Calculated properties

At the DFT (PBEsol) level, a (110)-oriented surface of AuTl₈ (I4/mmm) shows a surface energy of 0.3 J/m2.

At the r2SCAN meta-GGA level, a (331)-oriented surface of Nb₆Ni₁₆Si₇ G phase (non-spin-polarized) shows a surface energy of 2.6 J/m2.

At the r²SCAN+rVV10 level, a (112̄0)-oriented surface of CdIn₄Sb₄Se (R3m) shows a surface energy of 0.5 J/m2.

At the r2SCAN meta-GGA level, a (011̄8)-oriented surface of RhCu₄ (R3̄m) shows a surface energy of 1.8 J/m2.